Simulation summary

## BiAsSe2S (R3m)
rev-vdW-DF2 results
volume: 25.0 A^3/atom